DFT results

Within PBEsol, orthorhombic lithium hydrogen sulfide (LiHS) (space group Ama2) (+2.25% shear deformation between [001] and [010]) is found to have a static dielectric constant of 5.
Within PBE, rhombohedral GeSb₂Se₄ (space group R-3m) (under biaxial strain of -0.75% in the (0001) plane) (remark: doubtful) is found to have a density of states within about 0.2 eV of the Fermi level of 0.357 states/eV per atom.
MoTaS3Se (space group P-6m2) (on the lattice of MoReS3Se) was studied in PBE+D3(BJ), where its largest spin moment on one atom equals 0.104 μB.
Within PBE, tetragonal HfO₆PbSr₂ (space group P4/m) is found to have a volume of 15 Å³ per atom.